Computed values

Task: estimate the BEEF-vdW on rev-vdW-DF2 geometries result for an ordered monolayer of the carboxylic acid C13H26O2 (R-COOH → RCOO* + ½ H2, R = dodecyl) on Cu(100) (clean surface) (grafting density 4.51 molecules/nm², 2 per simulation cell) (remark: not checked against measurements).
Answer: average reaction energy per adsorbate (uncoated surface and gas as reference, negative = favourable) -1.54 eV and WF of the uncoated surface 4.73 eV

Q: What does r²SCAN give for As substituting for Si at the Σ5 (210)[001] symmetric tilt grain boundary in diamond-cubic Si (most stable site, charge +1, one solute atom per 0.99 nm²) (remark: no finite-size charge correction)?
A: The shortest As-Si distance from the solute is 2.38 Å and the Voronoi volume of the As solute is 21.4 Å^3.

Task: estimate the ωB97M-V//ωB97X-D3(BJ) result for gaseous Se(OH) (name: hydroxoselenium) (remark: not checked against measurements).
Answer: IE_v 9.27 eV, adiabatic ionisation potential (AIP) 9.13 eV, vertical electron affinity (VEA) 1.53 eV, adiabatic electron affinity EA_ad 1.71 eV and negative-ion vertical detachment energy 1.85 eV

Task: estimate the GGA-PBEsol result for an Y self-interstitial in orthorhombic Si1 Y1 (Cmcm, no. 63) (remark: the same calculation in r2SCAN missed its lab check on diffusion in compounds).
Answer: migration barrier along the a axis 0.83 eV, sum of defect formation energy and migration barrier along a, stoichiometric crystal at 300 °C 7.00 eV, migration energy Em (∥ b) 1.61 eV, Qb (formation plus migration), stoichiometric composition at 300 °C 7.78 eV, migration energy Em (∥ c) 1.26 eV and activation energy for diffusion along c (formation + migration), stoichiometric crystal at 300 °C 7.43 eV

Q: What does r2SCAN ΔSCF on r2SCAN+rVV10 geometries give for a surface Ga atom (bonded to 4 O, and to F of the adsorbate; 1.1 Å below the adsorbate-free surface's top heavy atom) beside the adsorbed product of the step O-H* + WF6 → O-WF5* + HF on amorphous InGaZnO4 surface at a coverage of 6.9 OH per nm² (0.86 nm⁻² coverage) (remark: its lab check passed, but had no case like this; one small patch, and a learned potential made the glass; the surface is metastable, as it has a lower form; its calibration, in a metal, may not carry over; the product may have lower forms)?
A: The Ga 2p3/2 XPS binding energy referred to the vacuum level of the surface before adsorption and calibrated to a single measured peak is 1122.46 eV.

Q: What does scalar-relativistic r2SCAN give for an isolated neutral N–Ar atom pair (spin treatment: unrestricted, state: lowest found)?
A: The Nα − Nβ at R = 0.8 Å is 1, the Nα − Nβ at R = 0.9 Å is 1, the Nα − Nβ at R = 1 Å is 1, the Nα − Nβ at R = 1.1 Å is 1, the Nα − Nβ at R = 1.2 Å is 1 and the Nα − Nβ at R = 1.3 Å is 1.

Q: What does HSE give for Ti diffusing interstitially in β-Si3N4 (path: the lowest for long-range travel along one line, charge +2) (remark: the supercell may bias an open shell's anisotropy; not checked against measurements)?
A: The ΔP_min, lowest principal value of the transition-state elastic dipole tensor less the orientational average of the ground-state one (P > 0 for expansion) is -3.6 eV, the intermediate principal value of the saddle-point elastic dipole tensor relative to the orientation-averaged ground state (positive = expansive) is -2.5 eV and the largest eigenvalue of ΔPij = Pij(saddle) − ⟨Pij(ground state)⟩ averaged over orientations (positive for lattice expansion) is 6.4 eV.

Q: What does DD-r2SCAN give for Zr-site Rh in m-ZrO2 (total magnetic moment 3 μB for q = +2 and 2 μB for q = +1) (remark: the same atoms are lower as another defect)?
A: The generalized coordinate change ΔQ, charge states +2/+1 is 2.51 amu^½ Å and the maximum ionic displacement between the +2 and +1 charge states is 0.14 Å.

Task: estimate the GGA-PBEsol result for hexagonal B3 Ru2 (P63/mmc, no. 194) (remark: not checked against measurements).
Answer: spin-summed Fermi surface area 20.8 Å⁻², vF (Fermi-surface average) 6.97 ×10⁵ m/s and N(EF) 0.193 states/(eV atom)

Q: What does B3LYP-D4/C-PCM give for the third intermediate in the aqueous cleavage of the Si-O bond of Si(OSiH3)2(NH2)-OSiH3 (a cluster model of silicon oxynitride) by acid hydrolysis with H3O⁺ (3 further explicit waters, etchant at 1 mol/L, associative path; at this point: adduct)?
A: The Si-O bond distance (bond to the leaving group) is 1.871 Å.

Q: What does r2SCAN-D4//ωB97X-D3(BJ) give for gaseous GeF3Br (name: bromotrifluorogermane) (remark: this method's mean absolute error is over its lab check's limit)?
A: The IE_v is 12.17 eV.

Q: What does DD-RSH-CAM give for Pt on Al's site in α-Al2O3 (R-3c)?
A: The PL FWHM (300 K, hole capture, initial charge 0) is 0.90 eV.

Task: estimate the detailed balance with unit sticking on r2SCAN+rVV10//rev-vdW-DF2 result for Ru(cymene)(chd) adsorbed on Ru(10-11) (chd: 1,3-cyclohexadiene, cymene: p-cymene) (remark: the same calculation in rev-vdW-DF2 missed its lab check on binding energies).
Answer: log10(k_des/s⁻¹) at 200 °C -8.4, log10(k_des/s⁻¹) at 300 °C -3.7 and log10(k_des/s⁻¹) at 400 °C -0.4

Q: What does r2SCAN+rVV10 give for HfO2:Ti (Pca2₁, Ti on 6.25% of cation sites) ((111) layer under equibiaxial strain of -3%, one Hf30Ti2O64 special quasi-random cell, domain-wall-free switching with interchange of spacer and polar sublayers) (remark: this method missed its lab check; real films switch at far lower fields)?
A: The intrinsic coercive field from the maximum slope of the switching path, forward is 12.9 MV/cm and the intrinsic coercive field from the maximum slope of the switching path, backward is 12.6 MV/cm.

Q: What does HSE06 on r2SCAN geometries give for a Zn atom (bonded to 5 O at 1.99 to 2.20 Å) in amorphous InGaZnO_x (In/Ga/Zn molar ratio 5/1/3) (defect-free, melt-quenched sample 3) (remark: such values missed their lab check; a learned potential made the glass)?
A: The nuclear quadrupole coupling constant C_Q of ⁶⁷Zn is 13.0 MHz.

Q: What does HSE06 (partly with r2SCAN force constants) + T-matrix give for Br on Ge's site in diamond-cubic Ge (Fd-3m) (charge +1) (remark: not checked against measurements; rough, as its electronic state depends on the k-points; rough, as an atom is too loosely held to be harmonic)?
A: The resonance frequency for phonon scattering is 1.4 THz.